Computed values

Compound  Space group  Functional  Result
OsOF5 (osmium(VII) oxide pentafluoride)  Pna21, orthorhombic  DFT-HSE06  calculated minimum direct energy gap 2.83 eV
Cu5(SeO3)4Cl2  P21/c, monoclinic  DFT-r2SCAN  calculated minimum direct energy gap 1.21 eV
Bi6ZnO4(AsO4)4  P1  DFT-HSE06  calculated minimum direct energy gap 4.73 eV; calculated band gap with SOC 4.16 eV; calculated direct gap Eg,dir with spin-orbit coupling included 4.22 eV
RbHSeO4  P1  DFT-HSE06  calculated minimum direct energy gap 5.95 eV; calculated band gap with SOC 5.95 eV
Cs2Rb3AgCl6  C2/m, monoclinic  r2SCAN+rVV10  calculated minimum direct energy gap 3.70 eV
C12H6N2O2S2  P21/c, monoclinic  DFT-HSE06  calculated minimum direct energy gap 1.61 eV; calculated band gap with SOC 1.61 eV
C4H12N6O3  P-1  DFT-HSE06  calculated minimum direct energy gap 4.92 eV; calculated band gap with SOC 4.84 eV
CsRbSn2Bi2  P3m1  r2SCAN+rVV10  calculated minimum direct energy gap 0.25 eV; calculated band gap with SOC 0.14 eV
Ba2YMoO6  I4/mmm, tetragonal  DFT-HSE06  calculated minimum direct energy gap 1.22 eV
C10H18CuN6S2  P-1, triclinic  DFT-HSE06  calculated minimum direct energy gap 2.22 eV
CuTiF6 (copper(II) hexafluorotitanate)  C2/c, monoclinic  DFT-HSE06  calculated minimum direct energy gap 4.69 eV
C16H28N6O18P4Zn2  P-1  DFT-HSE06  calculated minimum direct energy gap 5.44 eV; calculated band gap with SOC 5.42 eV